Computed values

Compound & Case & Theory & Remark & Gain of s electrons in the atom's sphere (relative to the same atom without the defect) \\
\hline
a-In-Zn-O (cation ratio In:Zn = 1:2) & Zn atom (with a share of the trapped electrons; neighbours O at 1.98, 2.00 and 2.01 Å; nearest metal In at 2.58 Å; 1.82 Å from the defect) at an O vacancy (charge 0; the missing O was bonded to 2 In and 2 Zn; nearest metals In at 1.8 Å, Zn at 1.8 Å, Zn at 2.5 Å, In at 2.7 Å and Zn at 3.1 Å) & r²SCAN & a learned potential made the glass & 0.05 \\
a-In-Ga-O (cation ratio In:Ga = 1:1) & Ga atom (with a share of the trapped electrons; neighbours O at 1.89, 1.91, 2.06 and 2.08 Å; nearest metal In at 2.75 Å; 1.75 Å from the defect) at an O vacancy (charge 0; the missing O was bonded to 1 In and 2 Ga; nearest metals In at 1.5 Å, Ga at 1.8 Å, Ga at 2.5 Å, Ga at 3.0 Å and Ga at 3.6 Å) & r²SCAN & a learned potential made the glass & 0.09 \\
a-Ga-Zn-O (cation ratio Ga:Zn = 5:1) & Ga atom (with a share of the trapped electrons; neighbours O at 1.87, 1.90 and 1.91 Å; nearest metal Ga at 2.65 Å; 1.56 Å from the defect) at an O vacancy (charge 0; the missing O was bonded to 3 Ga; nearest metals Ga at 1.5 Å, Ga at 1.6 Å, Ga at 2.2 Å, Ga at 3.1 Å and Zn at 3.5 Å) & r²SCAN & a learned potential made the glass & 0.10 \\
amorphous mixed oxide of indium, gallium and zinc in the atomic proportions 1:3:2 & Ga atom (with a share of the trapped electrons; neighbours O at 1.84, 1.90 and 2.18 Å; H at 1.84 Å; nearest metal Ga at 2.38 Å; 1.49 Å from the defect) at an O vacancy holding one H (charge -1; as H on metal; the missing O was bonded to 2 Ga and 1 Zn; nearest metals Ga at 1.5 Å, Ga at 1.7 Å, Zn at 2.3 Å, Ga at 3.2 Å and Ga at 3.3 Å) & r²SCAN & a learned potential made the glass; metals trap two of the electrons, and in HSE06 such forms are almost never as stable as charge +1 & 0.06 \\